DFT-r2SCAN predicts that Ra2SmBiO6 (space group Fm-3m) has a distance to the next valence band of 0.00 eV.